Compound & Space group & Case & Theory & Remark & Result \\
\hline
planar-constrained hexagonal h-AlN with 25% of the cations replaced by Sr and 25% by Ti & - & fully relaxed, single Al₂₄Sr₁₂Ti₁₂N₄₈ SQS & LDA & not checked against measurements & unit-cell parameter a 3.545 Å; cell parameter c 4.460 Å \\
rhenium & P6₃/mmc & unsupported (10-11) film with a thickness of 0.42 nm, made, 4 atomic planes, top and bottom Re-terminated, each 0.35 Å from the next plane inward as cut, 300 K, [1-210] transport direction, from projections on atom-centered spheres & r2SCAN & - & fraction of the ballistic conductance carried by layer 1 from the top 27.3 %; fraction of the ballistic conductance carried by layer 2 from the top 22.7 % \\
silicon & Fd-3m & Au interstitial at the interstitial-type Frank partial dislocation, Burgers vector 1/3⟨111⟩, line along ⟨110⟩, fault plane (111), core structure: 5/7 ring, with every atom fourfold, one defect per 15.4 Å of line & HSE06 on r2SCAN geometries & the same calculation in r2SCAN missed its lab check & binding energy to the dislocation in charge state +1 (positive = attractive) 1.98 eV; binding energy to the dislocation in charge state 0 (positive = attractive) 2.38 eV \\
(CH₃)₂NNH₂ adsorbed on NH-precovered Mo(110) with 10.7 NH per nm² & - & supercell area of 1.12 nm² & RPBE//rev-vdW-DF2 & the same calculation in rev-vdW-DF2 missed its lab check on clean surfaces; it binds differently on the clean surface & ΔΔE_ads vs. clean surface (positive = weaker binding) 0.62 eV \\
the reaction SiH3N(CH3)2* → SiH2N(CH3)2* + H* on Ni/Si-terminated NiSi(111) precovered with 3.5 N(CH3)2 per nm² & - & 1.16 nm² cell & optB88-vdW//rev-vdW-DF2 & the same calculation in rev-vdW-DF2 missed its lab check on clean surfaces' barriers; the barrier may be far too high, as the path may not begin at the reactant's lowest pose; getting through the layer probably has a higher barrier & E_TS relative to the gas-phase reactant 0.23 eV \\
the gas-phase oxidative addition Ir(hfac)(CO) + N2H4 → Ir(hfac)(NH2)2(CO) & - & hfac: hexafluoroacetylacetonate & ωB97M-V//ωB97X-D3(BJ) & spin-contaminated & Eckart tunneling correction factor for the highest transition state at 100 °C 1; Eckart tunneling correction factor for the highest transition state at 200 °C 1; Eckart tunneling correction factor for the highest transition state at 300 °C 1; Eckart tunneling correction factor for the highest transition state at 400 °C 1 \\
gas-phase protolysis InCp + CH3C(O)OH → In(CH3C(O)O) + CpH & - & - & transition-state theory with Eckart tunneling on ωB97M-V//ωB97X-D3(BJ) & this method missed its lab check on rates & log₁₀ of the rate coefficient in cm³ molecule⁻¹ s⁻¹ at 100 °C in the high-pressure limit -21.1; log₁₀ of the rate coefficient in cm³ molecule⁻¹ s⁻¹ at 200 °C in the high-pressure limit -19.8; log₁₀ of the rate coefficient in cm³ molecule⁻¹ s⁻¹ at 300 °C in the high-pressure limit -18.8; log₁₀ of the rate coefficient in cm³ molecule⁻¹ s⁻¹ at 400 °C in the high-pressure limit -18.1 \\
hafnium dioxide & Pca2₁ & W_Hf defect, charge +1, spin 1/2, about C1 symmetry, nucleus: Hf with 7 O at 2.03 to 2.26 Å, 3.47 Å from the atom with the most spin & HSE06 & the electron may be partly the host's own & site spin magnetisation (Voronoi-cell integration) 0.002 electrons; d-orbital spin population in the atom's PAW sphere 0.001 electrons \\